CrPd3Au2 in P2/m, Fe substituting for Cr, 1 in 4
functional: HSE06
remark: doubtful: it includes the strain energy of another functional's geometry
substitution energy: -0.13 eV